## Ga2Cu3Sc [P6_3/mmc], neutral interstitial H atom, 36-atom simulation cell, with respect to the elemental phases
DFT (LDA) results
remark: doubtful: it includes the strain energy of another functional's geometry
formation enthalpy: -0.64 eV

## CoMgLi2F6 [R3], neutral Li vacancy defect (3-fold site), 40-atom simulation cell, with respect to the elemental phases
DFT-PBEsol results
formation enthalpy: 3.41 eV

## PbSrBa2Se4 [P2/m], neutral Ba vacancy defect (site 2 of 2), 32-atom simulation cell, with respect to the elemental phases
DFT-r2SCAN results
formation enthalpy: 7.20 eV

## Sn3GeSi2 [Cm], neutral Ge-on-Sn antisite (next to 1 Ge and 3 Sn), 36-atom cell, from the pure elements
r2SCAN+SOC results
remark: doubtful: it includes the strain energy of another functional's geometry
formation enthalpy: -0.01 eV

## AuSrSi [P6_3/mmc], neutral Si-on-Au antisite, 24-atom simulation cell, with respect to the elemental phases
DFT (LDA) results
remark: doubtful: it includes the strain energy of another functional's geometry
formation enthalpy: 0.02 eV

## ordered Cd0.125Hg0.375Zn0.5Te [Pmm2], neutral Te vacancy defect (next to 4 Zn), 32-atom simulation cell, with respect to the elemental phases
DFT-HSE06 results
remark: doubtful: it includes the strain energy of another functional's geometry
formation enthalpy: 3.49 eV

## Al5Ti2 [P-1], neutral Al-on-Ti antisite, 28-atom simulation cell, Al-rich chemical potentials
PET-OMat-S (machine-learned potential) results
formation enthalpy: -0.47 eV

## Ga3In4As7 [P1], neutral Ga vacancy defect (site 3 of 3), 28-atom simulation cell, with respect to the elemental phases
DFT (LDA) results
remark: doubtful: it includes the strain energy of another functional's geometry
formation enthalpy: 3.42 eV

## ordered Sr0.5Ca0.5PbTe2 [P2/m], neutral interstitial Cu atom, 32-atom simulation cell, with respect to the elemental phases
AM05 results
remark: doubtful: it includes the strain energy of another functional's geometry
formation enthalpy: 1.56 eV

## La4Ga3Sn [Pmm2], neutral Sn vacancy, 32-atom cell, from the pure elements
DFT-PBEsol results
formation enthalpy: 2.84 eV

## ZnAuNb4C2 [P-6m2], neutral Zn-on-Au antisite, 32-atom simulation cell, with respect to the elemental phases
PET-MAD-S 1.6 (machine-learned potential) results
formation enthalpy: 0.12 eV

## Mg2Zn3Se4Te [R3m], neutral Mg vacancy (next to 1 Se and 3 Te), 40-atom cell, from the pure elements
r2SCAN+D3(BJ) results
remark: doubtful
formation enthalpy: 3.31 eV

## Ni10ScLa [Pmmm], neutral Ni vacancy defect (site 1 of 5), 24-atom simulation cell, with respect to the elemental phases
DFT-PBEsol results
formation enthalpy: 1.77 eV

## GaZn3ScO6 [R3m], neutral Ga-on-Zn antisite (site 3 of 3), 33-atom simulation cell, with respect to the elemental phases
DFT-r2SCAN results
formation enthalpy: 0.32 eV

## Sn3TiS6Se2 [P3m1], neutral S vacancy defect (site 4 of 6), 36-atom simulation cell, with respect to the elemental phases
PET-OMat-S+D3(BJ) (machine-learned potential) results
formation enthalpy: 1.57 eV

## PdTa2Se6 [C2/m], neutral Se vacancy defect (site 2 of 3), 27-atom simulation cell, with respect to the elemental phases
PET-OMat-S (machine-learned potential) results
remark: doubtful: it includes the strain energy of another functional's geometry
formation enthalpy: 1.94 eV